We ran LDA on tetragonal ZrGeO4 (space group I4_1md) and found that its electron effective mass m* is 0.38 m₀. We ran BLYP on rhombohedral Zn3CdGe2O8 (space group R-3m) and found that its computed direct band gap is 1.346 eV. When Ti2AgB2 (space group Cmmm) is calculated with SevenNet-0 (machine-learned potential), the formation enthalpy is -0.59 eV/atom. We ran PET-MAD-S 1.6 (machine-learned potential) on Zr3C2 (space group P-3m1) (+1.5% biaxial strain in the (11-20) plane, other dimensions held) (remark: without LO-TO splitting) and found that its maximum zone-center phonon frequency (no LO-TO splitting) is 563 cm⁻¹.